DFT results

crystal & space group & system & method & remark & result \\
\hline
FeCoRb2O4 & C2 & - & r2SCAN+U & - & maximum magnetic moment on an individual atom 3.65 μ_B; saturation magnetic polarisation J_s 0.00 T; energy change from FM to the most stable non-FM ordering -326 meV per magnetic atom \\
Mg7Fe4O18H10 & Cm & - & r2SCAN+rVV10 & the magnetic order is undecided & maximum magnetic moment on an individual atom 3.86 μ_B; saturation magnetic polarisation J_s 0.17 T; energy change from FM to the most stable non-FM ordering -252 meV per magnetic atom \\
BeNi3 & P4/mmm & - & DFT-r2SCAN & metallic, and in good metals electrons carry most of the heat & average sound velocity v_m 4.08 km/s; maximum sound velocity over all directions 7.08 km/s; minimum sound velocity over all directions 2.83 km/s; polycrystalline acoustic impedance 53.2 MRayl; minimum lattice thermal conductivity at 300 K (Cahill model) 1.38 W/mK \\
BaFeON & Cmcm & compare: mixture & BEEF-vdW & - & DFT formation energy E_form (BEEF-vdW) -1.209 eV/atom; σ(ΔE_f) over the BEEF-vdW ensemble 0.242 eV/atom; ensemble error estimate for the energy with respect to the mixture of competing phases 35 meV per atom; ensemble probability of stability against decomposition into its competing phases 0.0 % \\